Computed values

According to HSE06 ΔSCF on r²SCAN geometries, a metal with a share of the trapped electrons at an O vacancy (charge 0) in amorphous ternary oxide containing indium and zinc in a mole ratio of 1 to 2 (remark: not checked against measurements; a learned potential made the glass; some sites may ionize in a larger cell; some sites aren't minima in HSE06; some sites include a lasting rearrangement of the glass) has an In 3d ⟨ΔE_b⟩ over the 3 sites with bonds to 5 O (zero at the mean In binding energy of the film without defects) of -0.60 eV.
According to r²SCAN ΔSCF, an oxygen divacancy (V_O–V_O) in wurtzite BeO in P63mc, no. 186 (charge +2, atom: O with 5 Be at 1.65 to 2.06 Å, 2.6 Å from the defect) (remark: such values missed their lab check) has an O 1s core-level shift relative to the perfect crystal of 1.19 eV, an initial-state component of the oxygen 1s XPS chemical shift, referenced to the defect-free host of 1.55 eV and a screening contribution to the O 1s binding-energy shift with respect to the pristine crystal of -0.36 eV.
According to harmonic transition-state theory on r²SCAN+rVV10//rev-vdW-DF2, the surface reaction N2H4(ads) + Br(ads) → NH2NH(ads) + HBr(ads) on Mo(110) bearing 5.3 preadsorbed Br per nm² (surface cell area 1.12 nm²) (remark: the same calculation in rev-vdW-DF2 missed its lab check on clean surfaces' barriers; the layer rearranges into a higher form than its reference, and a lower one may exist) has a log10 of the reverse rate constant in s⁻¹ at 300 °C, per site at unit coverages of 6.6.
According to PBEsol, the step along [010] on the Al-ended (100) surface of NiAl in Pm-3m (unreconstructed, one layer high, from the vicinal (501) surface with terraces 14.3 Å wide, lowest-energy edge termination in PBEsol at midway chemical potentials, whose least coordinated atom is Al with 8 neighbours, with 0.5 fewer Al atoms per period than the crystal and its terraces would have, mean over the Ni atoms with 13 neighbours within 2.98 Å) has an outward displacement from the bulk position normal to the vicinal surface of 0.06 Å, a mean bond-length relaxation (d − d_bulk)/d_bulk of 0.0 % and a centroid of the occupied d-projected DOS with respect to E_F of -2.42 eV.
At the rev-vdW-DF2 level, Co adsorbed on free-standing single-layer h-BN (remark: not checked against measurements) shows an E_f^0 referenced to hcp cobalt of 4.60 eV.
At the r²SCAN+rVV10//rev-vdW-DF2 level, the reaction Ti(N(CH3)2)(NH3)* → Ti(N(CH3)2)* + NH3* on N/Ti-terminated TiN(100) (remark: this method puts whole depositions too far uphill) shows a reaction energy with each species adsorbed separately of 0.21 eV.
At the PBE0-D3(BJ)//ωB97X-D3(BJ) level, the gas-phase dissociative electron attachment e⁻ + GaMe2(OH) → GaMe(OH)⁻ + CH3 (remark: not checked against measurements) shows a reaction threshold energy from thermochemistry at 0 K of 1.83 eV.
According to RPBE//rev-vdW-DF2, AlH2Cl(ads) on Ir(111) (remark: the same calculation in rev-vdW-DF2 missed its lab check on binding energies; a bond is so stretched that an adsorbate may be little more than its pieces) has a harmonic Gibbs free energy of adsorption at 10 Pa and 200 °C of -2.17 eV, a harmonic Gibbs free energy of adsorption at 10 Pa and 300 °C of -1.92 eV and a harmonic Gibbs free energy of adsorption at 10 Pa and 400 °C of -1.67 eV.
At the ωB97M-V//ωB97X-D3(BJ) level, the gas-phase ion-pair formation e⁻ + GaCl2(PH3) → GaCl(PH3)⁺ + Cl⁻ + e⁻ (remark: not checked against measurements) shows a reaction threshold energy from thermochemistry at 0 K of 7.04 eV.
According to a collision-limit estimate on r²SCAN-D4//PBE0-D3(BJ), the gas-phase reaction As(SiMe3)Cl2 → AsCl2 + SiMe3 (remark: not checked against measurements) has a log10(k∞,max/s⁻¹) at 200 °C of -8.0, a log10(k∞,max/s⁻¹) at 300 °C of -3.3 and a log10(k∞,max/s⁻¹) at 400 °C of 0.0.
At the ωB97M-V//ωB97X-D3(BJ) level, the gas-phase dissociative electron attachment e⁻ + Rh(iPr-amd)(CO) → Rh(CO) + iPr-amd⁻ (iPr-amd: N,N'-diisopropylacetamidinato) (remark: not checked against measurements) shows a reaction threshold energy from thermochemistry at 0 K of 1.24 eV.
According to r²SCAN+rVV10, Pca2₁ HfO2 with 6.25% Sc on cation sites, compensated by vacancies on 1.56% of O sites (ε_biax = -2%, (111) film, one Hf30Sc2O63 SQS, monodomain, axes: 1 long, 3 along P (P = 0 in fluorite)) (remark: not checked against measurements) has an e33 of -1.52 C m⁻², an e31 of -0.95 C m⁻², an e32 of -1.40 C m⁻², an e15 of -0.10 C m⁻² and an e24 of 0.66 C m⁻².